When perovskite CuSeO3 (space group Pnma) is calculated with r2SCAN, the formation energy relative to the convex hull is 16 meV/atom, the cohesion energy is 3.76 eV atom⁻¹ and the mass density is 5.37 g/cm³.

We ran r2SCAN on the (110) facet of cubic HoH₂ (terminated by a half layer of HoH₂, with HoH₂ beneath) and found that its WF is 2.1 eV.

When the (110) facet of monoclinic LiMn₂O₄ (space group C2/m) (terminated by a half layer of Mn, with Li beneath) is calculated with r2SCAN+U, the surface energy γ is 1.1 J/m².

When fluorine at the oxygen position in forsterite (Mg₂SiO₄) (space group Pnma) (site 8d at 0.16 0.53 0.28) is calculated with r2SCAN with HSE06 band edges, the 0–0 transition energy for hole capture starting from charge state -1 is 5.13 eV, the Franck–Condon relaxation energy on hole trapping by the -1 charge state is 1.86 eV, the average phonon energy ⟨ħω⟩ for hole trapping at a defect of charge -1 is 67 meV, the lower limit of the Huang-Rhys parameter for hole capture at q = -1 is 27.9, the classical activation barrier to radiationless hole capture at a centre of charge -1 is 1.43 eV and the free-to-bound emission peak (radiative hole capture, initial q = -1) is 3.27 eV.

When the (010) facet of chalcostibite CuSbS₂ (space group Pnma) (CuSbS₂-terminated, with CuSbS₂ beneath, from the bulk band edges) is calculated with HSE06, the E_vac − E_CBM is 4.0 eV. Experimentally, CuSbS2 (Pnma) has an electron affinity of 3.43 eV (XPS).

We ran HSE06 on a statistically disordered mixed crystal of AgAl₀.₆₃₃Ga₀.₃₆₇O₂ (space group R3̄m) and found that its computed band gap is 2.5 eV.

We ran HSE06 on gallium at the aluminum position adjacent to an interstitial copper atom in alpha-Al₂O₃ (remark: the host may rearrange around Ga_Al–Cu_i(-1); some electrons of Ga_Al(-2) may be the host's own; the host may rearrange around Cu_i(-1)) and found that its binding energy E_b (energy cost of separating the pair) for Fermi level at the conduction band minimum is 0.47 eV.

We ran HSE06 on a mercury monovacancy in orthorhombic CuHgSeBr (space group Pmma) (site 2f at 0.25 0.5 0.72) (remark: further charges may be stable) and found that its acceptor level (−/0) above E_v is 0.13 eV, its acceptor level (−/0) below E_c is 1.68 eV, its double acceptor level (2−/−) above E_v is 0.87 eV and its double acceptor level (2−/−) below E_c is 0.94 eV.